Simulation summary

CuSiAsTe (11-20) (space group R3m, No. 160)
functional: RPBE
surface energy: 0.12 J/m²

BiSb2Te3 (0001) (space group P-3m1, No. 164)
functional: r2SCAN
surface energy: 0.04 J/m²

AgTlSe (space group Pnma, No. 62)
functional: HSE06
net magnetic moment: 0.00 μB per atom

Cd3BeTe4 (space group I-42m)
functional: r2SCAN
volume: 31.7 Å³ per atom

Sc3PN (space group Cmcm, No. 63)
functional: r2SCAN
formation energy: -1.54 eV per atom

clinopyroxene MnSrGe2O6
functional: HSE06
calculated least direct gap: 3.00 eV
density: 4.85 g/cm³
energy above competing phases: -14 meV/atom

BaIn2F8 (space group C2/m)
functional: DD-r²SCANH with spin-orbit coupling
calculated band gap: 8.96 eV

Au4ZrSc (space group P4/mmm, No. 123), neutral point defect V_{Zr}, Zr-rich
functional: r2SCAN
formation energy: 2.40 eV

Zn7Hf6 (space group R-3m, No. 166)
functional: r2SCAN
calculated band gap: 0.00 eV

Fe6TiGe6 (0001) (space group P6/mmm, No. 191)
functional: r2SCAN
adsorption energy of whole H2O in r2SCAN: -0.28 eV

In2GeSe4 (space group C2/m, No. 12)
functional: r²SCANh
net magnetic moment: 0.00 μB per atom

YLiI4 (space group P2/m, No. 10)
functional: HSE06
calculated band gap: 3.10 eV

ZrSc2O (100) (space group Cmmm, No. 65)
functional: r2SCAN
surface energy: 1.30 J/m²

AlNb4C3 (space group P63/mmc, No. 194), dilute Se impurity
functional: r2SCAN
heat of solution of Se on C's site: 2.14 eV
heat of solution of Se on C's site at saturation: 3.61 eV
change of volume by one atom of Se on C's site: 14.8 Å³

AuNi2Pr2 (space group Cmmm, No. 65)
functional: r2SCAN
volume: 20.9 Å³ per atom

Ga2Cd2Se5 (space group P21, No. 4)
functional: r²SCAN+rVV10
density: 5.44 g/cm³
energy above competing phases: 5 meV/atom
cohesive energy: 3.20 eV/atom

CuSc3Ge3 (20-1) (space group C2/m, No. 12)
functional: r²SCAN+rVV10
work function: 3.34 eV

AlZn11Sc (010) (space group Imm2, No. 44)
functional: r2SCAN
surface energy: 1.12 J/m²

VBiO4 (space group Pbcn, No. 60)
functional: r2SCAN
formation energy: -2.11 eV per atom

ScFeO3 (space group Pnma, No. 62)
functional: r2SCAN
net magnetic moment: 0.00 μB per atom

NiLaB3O7 (space group Cmme, No. 67)
functional: r2SCAN
volume: 9.1 Å³ per atom

Al2Lu6C (space group P4/mmm, No. 123)
functional: r²SCAN+rVV10
volume: 22.5 Å³ per atom

B20 BeAu
functional: r2SCAN
formation energy: -0.13 eV per atom

VTa4Ge3 (space group I4/mcm, No. 140)
functional: r2SCAN
density: 13.00 g/cm³
energy above competing phases: 10 meV/atom
cohesive energy: 6.44 eV/atom
states at Fermi level: 0.35 per eV per atom